| compound | symmetry | case | theory | result | lab value |
|---|---|---|---|---|---|
| Sc2AsPO8 | I-4m2 | neutral P-on-As antisite, 48-atom cell, from the pure elements | r²SCAN | formation energy -4.1 eV | - |
| FeB-type ZrGe(010) surface | - | 3.9 Å thick film | PBE | density of states within about 0.2 eV of the Fermi level 0.739 states/eV per atom | - |
| wurtzite SiC | - | - | SevenNet-l3i5 (machine-learned potential) | formation energy -0.3 eV/atom | SiC (cubic, beta, F-43m): formation enthalpy = -0.338 eV/atom (298.15 K) |
| monoclinic CdZnMg3O5 | P2/m | - | PBE | density 5.210 g/cm³; mean distance to the nearest neighbour 2.146 Å; lattice constant a 5.369 Å; lattice constant b 3.090 Å; lattice constant c 12.83 Å; β of the conventional cell 98.10 ° | - |